At the r²SCAN level, an O atom (bonded to 2 In and 2 Zn; 3.01 Å from the defect) at interstitial H (charge -1; as H on metal; nearest metals Zn at 1.7 Å, In at 2.0 Å, Zn at 2.4 Å, Ga at 3.2 Å and In at 3.2 Å) in a-InGaZnO (In:Ga:Zn = 4:2:3) (remark: not checked against measurements; a learned potential made the glass; usually not the lowest form at this charge; without the cell's charged background, about 0.2 eV higher per unit of positive charge; with the core hole its sign may differ) shows an initial-state O 1s binding-energy shift (relative to its element's mean in the defect-free film) of -0.17 eV and an initial-state O 1s binding-energy shift (relative to the same atom without the defect) of -0.11 eV.
According to r²SCAN+rVV10 with HSE06 band edges, the Te_S defect in 2H-MoS₂ (No. 194) (chemical potentials referenced to the elemental phases) (remark: not converged with the cell's size; not checked against measurements) has a formation energy with Fermi level in mid gap of 1.25 eV and a most stable charge with Fermi level in mid gap of 0.00 e.
According to rev-vdW-DF2//r²SCAN+rVV10, the reaction N-H* + Mo(NtBu)2(NMe2)2 → N-Mo(NtBu)(NHtBu)(NMe2)2* (Mo(NtBu)2(NMe2)2 = bis(tert-butylimido)bis(dimethylamido)molybdenum) on non-crystalline Si₃N₄ with 4.3 surface NH₂ and 4.3 surface NH per square nanometer (2.33 nm² periodic slab model) (remark: not checked against measurements; its edge-sharing tetrahedra may be unusually reactive; one patch of a glass that a learned potential made; the slab has a lower form) has a reaction energy (from the separated reactants to the adsorbed products) of -0.49 eV.
At the CCSD(T)//ωB97X-D3(BJ) level, the gas-phase dissociative electron attachment e⁻ + SiMe3(NMe2) → SiMe2(NMe2)⁻ + CH3 (remark: not checked against measurements) shows a thermochemical threshold energy at 0 K of 2.97 eV.
At the r²SCAN with semicore states level, an O atom (bonded to 3 In and 1 Zn at 1.98 to 2.31 Å) in a-InGaZnO (In:Ga:Zn = 2:2:1) (pristine, quenched model 4) (remark: such values missed their lab check; a learned potential made the glass) shows a quadrupole coupling C_Q of ¹⁷O of 1.80 MHz.
At the r²SCAN+rVV10 level, RuCp2 adsorbed on bare C54-TiSi2(001) (not dissociated, surface concentration 0.64E14 cm-2) (remark: partly dissociated, with a bond stretched by over 18%; the thin slab distorts; the surface is metastable, as it has a lower form) shows a shortest bond from adsorbate Ru to surface Ti of 2.82 Å, a shortest bond from adsorbate C to surface Ti of 2.39 Å, a shortest bond from adsorbate Ru to surface Si of 2.34 Å, a shortest bond from adsorbate H to surface Ti of 1.90 Å, a largest change in Ru-C bond length on adsorption of 1.819 Å and a largest change in C-C bond length on adsorption of -0.071 Å.
At the CCSD(T)//ωB97X-D3(BJ) level, the gas-phase dissociative ionization e⁻ + Se(tBu)Cl → Se(tBu)⁺ + Cl + 2 e⁻ (remark: not checked against measurements) shows a thermochemical threshold energy at 0 K of 11.14 eV.
At the r²SCAN level, Br on O's site in monoclinic HfO2 (P21/c) (charge +3, on the O site with 3 Hf at 2.04 to 2.14 Å) (remark: such values missed their lab check) shows an initial-state O 1s binding-energy shift from the perfect crystal (one atom 3.0 Å from the defect's centre) of 0.59 eV, an initial-state O 1s binding-energy shift from the perfect crystal (one atom 3.2 Å from the defect's centre) of 0.46 eV, an initial-state O 1s binding-energy shift from the perfect crystal (one atom 3.4 Å from the defect's centre, the lower in value of 2 sorts there) of 0.50 eV, an initial-state O 1s binding-energy shift from the perfect crystal (one atom 3.4 Å from the defect's centre, the higher in value of 2 sorts there) of 0.60 eV, an initial-state O 1s binding-energy shift from the perfect crystal (one atom 4.2 Å from the defect's centre) of 1.01 eV and an initial-state O 1s binding-energy shift from the perfect crystal (one atom 4.3 Å from the defect's centre) of 0.97 eV.
At the r²SCAN level, the Brᵢ defect in W (No. 229) (preferred site, Br with 5 neighboring W, host W displaced from regular lattice positions) shows a shortest Br-W distance of 2.23 Å and a distance of Br from the nearest ideal W site (a vacated one) of 1.48 Å.
At the rev-vdW-DF2 level, CH* -> C* + H* on Si-terminated CoSi₂(111) (remark: the surface itself rearranges) shows a C-H distance in the transition state (breaking bond) of 1.63 Å, a magnitude of the transition state's imaginary frequency (rigid slab) of 838 cm-1, a net Bader charge on the adsorbate in the transition state of -1.52 e and a zero-point correction to the forward barrier of -0.16 eV.
According to B2GP-PLYP-D3(BJ)//ωB97X-D3(BJ), the gas-phase dissociative electron attachment e⁻ + SiH3(CH2tBu) → SiH2(CH2tBu)⁻ + H (remark: not checked against measurements) has a thermochemical threshold energy at 0 K of 2.69 eV.
According to r²SCAN, Zn at the (20-21)[1-210] symmetric tilt grain boundary in hcp Ru (one solute atom per 0.72 nm²) (remark: only its sign was checked against measurements; the host has moments that may be an artifact) has a Rice-Wang change in the work of separation per solute atom (negative if embrittling) (solute at its most stable site on either fracture surface) of -0.82 eV and a change in the work of separation per area (solute at its most stable site on either fracture surface) of -0.18 J/m².
According to harmonic transition-state theory on RPBE//rev-vdW-DF2, CH₃CCH₂* decomposition to CH₂CCH₂* + H* over Mo/N-terminated β-Mo₂N(001) has a log10 of the forward rate constant in s⁻¹ (200 °C) of 11.1, a log10 of the forward rate constant in s⁻¹ (300 °C) of 11.5, a log10 of the forward rate constant in s⁻¹ (400 °C) of 11.7 and a log10 of the backward rate constant in s⁻¹ (300 °C, per site at unit coverages) of 7.2.
At the transition-state theory on rev-vdW-DF2//r²SCAN+rVV10 level, the reaction O-H* + Mo(NtBu)2(NMe2)2 → O-Mo(NtBu)2(NMe2)* + HNMe2 (Mo(NtBu)2(NMe2)2 = bis(tert-butylimido)bis(dimethylamido)molybdenum) at a full inhibitor layer of acetic acid (bound by AcOH + OH* → C2H3O2* + H2O; 3.4 per nm²), less one molecule per cell, on amorphous SiO₂ surface bearing 4.1 OH groups per nm² (1.45 nm² surface unit cell, gas-phase pressure of 10 Pa) (remark: not checked against measurements; an unconfirmed saddle; one patch of a glass that a learned potential made; the separated products may be too high; the slab has a lower form; with estimated vibrations) shows a log10 of the net rate per site in s⁻¹, ignoring competing reactions (150 °C) of 4.1, a log10 of the net rate per site in s⁻¹, ignoring competing reactions (250 °C) of 3.6 and a log10 of the net rate per site in s⁻¹, ignoring competing reactions (350 °C) of 2.6.
According to ωB97M-V//r²SCAN+rVV10, the etch step *GaCl2 + *N + HF(g) + HF(g) → *GaCl2-F + *N-H + HF(g) (HF splitting its H-F bond over GaCl2 and N, with a second HF as the proton's relay) on GaN(0001), with three Cl for every four top Ga atoms (in-plane supercell area: 1.05 nm2) (remark: not checked against measurements; other bonds change too; the polar slab has an unscreened field) has a reaction energy (from the separated reactants to the separated products, at the best site found) of 0.45 eV.
At the CCSD(T)//ωB97X-D3(BJ) level, the dissociation of gaseous MgCl(OH) into MgCl and OH (remark: not checked against measurements) shows a bond dissociation energy at 0 K of 4.72 eV.